HSE06 on r²SCAN geometries run on low-density amorphous structure of InGaZnO₄ at 5.24 grams per cubic centimetre, O atom (bonded to 1 In and 3 Zn; 3.34 Å from the defect) at an O vacancy holding one H (charge +1; as H on metal; the missing O was bonded to 2 Ga and 1 Zn; nearest metals Ga at 1.8 Å, Ga at 1.9 Å, Zn at 2.6 Å, Zn at 3.0 Å and Zn at 3.2 Å) (remark: such values missed their lab check; a learned potential made the glass) finished: C_Q(¹⁷O) = -2.18 MHz
LAK on r²SCAN geometries run on amorphous In-Ga-Zn oxide (In:Ga:Zn = 1:1:2), O atom (bonded to 3 In and 1 Zn; 2.59 Å from the defect) at interstitial H (charge -1; as H on metal; nearest metals Zn at 1.7 Å, Zn at 1.9 Å, In at 2.2 Å, Zn at 2.7 Å and Ga at 3.5 Å) (remark: such values missed their lab check; a learned potential made the glass; usually not the lowest form at this charge) finished: C_Q(¹⁷O) = -2.50 MHz
HSE06 on r²SCAN geometries run on amorphous In-Ga-Zn oxide (In:Ga:Zn = 4:2:3), O atom (bonded to 4 In; 3.98 Å from the defect) at an O vacancy holding one H (charge -1; as H on metal; the missing O was bonded to 2 In and 1 Zn; nearest metals In at 1.7 Å, In at 2.1 Å, Zn at 2.1 Å, In at 3.4 Å and In at 3.5 Å) (remark: such values missed their lab check; a learned potential made the glass; metals trap two of the electrons, and in HSE06 such forms are almost never as stable as charge +1; the sign means little, as η is near 1) finished: C_Q(¹⁷O) = 3.40 MHz
LAK on r²SCAN geometries run on amorphous InGaZnO_x (In/Ga/Zn molar ratio 1/3/6), O atom (bonded to 2 Ga and 1 Zn; 3.81 Å from the defect) at an O vacancy holding one H (charge -1; as H on metal; the missing O was bonded to 2 Ga and 2 Zn; nearest metals Ga at 1.3 Å, Zn at 1.8 Å, Zn at 2.0 Å, Zn at 3.1 Å and Ga at 3.6 Å) (remark: such values missed their lab check; a learned potential made the glass; metals trap two of the electrons, and in HSE06 such forms are almost never as stable as charge +1; includes a lasting rearrangement of the glass) finished: C_Q(¹⁷O) = 4.07 MHz
HSE06 on r²SCAN geometries run on amorphous form of Ga₂O₃, O atom (bonded to 4 Ga; to 3 Ga without the defect; 3.40 Å from the defect) at an O vacancy (charge +2; the missing O was bonded to 3 Ga; nearest metals Ga at 2.1 Å, Ga at 2.4 Å, Ga at 3.0 Å, Ga at 3.2 Å and Ga at 3.5 Å) (remark: such values missed their lab check; a learned potential made the glass; the structure isn't a minimum in HSE06; includes a lasting rearrangement of the glass) finished: C_Q(¹⁷O) = 3.82 MHz
DFT (r2SCAN) run on amorphous InGaZnO_x (In/Ga/Zn molar ratio 1/3/2), O atom (bonded to 2 Ga and 1 Zn; 2.95 Å from the defect) at an O vacancy (charge +2; the missing O was bonded to 1 In, 1 Ga and 1 Zn; nearest metals In at 2.2 Å, Ga at 2.5 Å, Zn at 2.7 Å, Zn at 3.0 Å and Ga at 3.8 Å) (remark: such values missed their lab check; a learned potential made the glass; includes a lasting rearrangement of the glass) finished: C_Q(¹⁷O) = 5.36 MHz, EFG tensor asymmetry = 0.38
DFT (r2SCAN) run on amorphous In-Ga-Zn oxide (In:Ga:Zn = 1:2:1), O atom (bonded to 1 In and 2 Ga; 2.65 Å from the defect) at an O vacancy (charge +2; the missing O was bonded to 2 In and 1 Ga; nearest metals In at 2.4 Å, Ga at 2.6 Å, Ga at 2.8 Å, In at 3.0 Å and Ga at 3.2 Å) (remark: such values missed their lab check; a learned potential made the glass) finished: C_Q(¹⁷O) = 4.35 MHz, EFG tensor asymmetry = 0.21
r²SCAN with semicore states run on amorphous InGaZnO_x (In/Ga/Zn molar ratio 2/1/1), O atom (bonded to 1 In, 1 Ga and 1 Zn at 1.82 to 2.08 Å) (the higher in coupling of 2 such), non-defective cell, melt-quench realization 2 (remark: such values missed their lab check; a learned potential made the glass) finished: C_Q(¹⁷O) = 4.64 MHz
DFT (r2SCAN) run on gallium zinc oxide (amorphous, 1 Ga per 2 Zn), O atom (bonded to 3 Zn; to 4 Zn without the defect; 3.18 Å from the defect) at an O vacancy (charge +2; the missing O was bonded to 2 Ga and 2 Zn; nearest metals Zn at 1.6 Å, Zn at 2.1 Å, Ga at 2.4 Å, Ga at 2.9 Å and Zn at 3.1 Å) (remark: such values missed their lab check; a learned potential made the glass; includes a lasting rearrangement of the glass) finished: C_Q(¹⁷O) = 5.08 MHz, EFG tensor asymmetry = 0.38
HSE06 on r²SCAN geometries run on amorphous form of In₂O₃, O atom (bonded to 4 In; 3.24 Å from the defect) at an O vacancy holding one H (charge +1; as H on metal; the missing O was bonded to 3 In; nearest metals In at 1.9 Å, In at 2.0 Å, In at 2.9 Å, In at 3.6 Å and In at 3.7 Å) (remark: such values missed their lab check; a learned potential made the glass; the sign means little, as η is near 1) finished: C_Q(¹⁷O) = 1.33 MHz
HSE06 on r²SCAN geometries run on indium gallium oxide (amorphous, 1 In per 1 Ga), O atom (bonded to 2 In and 1 Ga; 2.95 Å from the defect) at an O vacancy (charge 0; the missing O was bonded to 2 In and 1 Ga; nearest metals Ga at 1.5 Å, In at 1.7 Å, In at 2.7 Å, Ga at 3.1 Å and Ga at 3.2 Å) (remark: such values missed their lab check; a learned potential made the glass) finished: C_Q(¹⁷O) = 5.64 MHz
LAK on r²SCAN geometries run on amorphous InGaZnO_x (In/Ga/Zn molar ratio 3/1/1), O atom (bonded to 2 In, 1 Ga and 1 Zn; 3.43 Å from the defect) at an O vacancy (charge 0; the missing O was bonded to 2 In and 1 Zn; nearest metals In at 2.0 Å, Zn at 2.1 Å, In at 2.6 Å, In at 2.7 Å and Ga at 3.4 Å) (remark: such values missed their lab check; a learned potential made the glass; it may ionize in a larger cell) finished: C_Q(¹⁷O) = 2.64 MHz
LAK on r²SCAN geometries run on indium zinc oxide (amorphous, 1 In per 1 Zn), O atom (bonded to 3 In and 1 Zn; 3.64 Å from the defect) at an O vacancy holding one H (charge +1; as H on metal; the missing O was bonded to 3 In and 1 Zn; nearest metals In at 2.0 Å, In at 2.3 Å, In at 2.5 Å, Zn at 2.6 Å and Zn at 2.6 Å) (remark: such values missed their lab check; a learned potential made the glass) finished: C_Q(¹⁷O) = 1.83 MHz
LAK on r²SCAN geometries run on amorphous InGaZnO_x (In/Ga/Zn molar ratio 4/1/1), O atom (bonded to 1 In, 1 Ga and 1 Zn at 1.84 to 2.05 Å), non-defective cell, melt-quench realization 3 (remark: such values missed their lab check; a learned potential made the glass) finished: C_Q(¹⁷O) = 5.21 MHz
LAK on r²SCAN geometries run on amorphous InGaZnO_x (In/Ga/Zn molar ratio 3/2/1), O atom (bonded to 1 In, 2 Ga and 1 Zn; 3.68 Å from the defect) at an O vacancy holding one H (charge +1; as H on metal; the missing O was bonded to 2 In and 1 Zn; nearest metals In at 1.9 Å, Zn at 2.3 Å, In at 2.6 Å, Ga at 2.9 Å and Ga at 3.3 Å) (remark: such values missed their lab check; a learned potential made the glass; includes a lasting rearrangement of the glass) finished: C_Q(¹⁷O) = 3.12 MHz
r²SCAN with semicore states run on amorphous InGaZnO_x (In/Ga/Zn molar ratio 10/1/1), O atom (bonded to 3 In at 2.03 to 2.19 Å), non-defective cell, melt-quench realization 3 (remark: such values missed their lab check; a learned potential made the glass) finished: C_Q(¹⁷O) = 3.44 MHz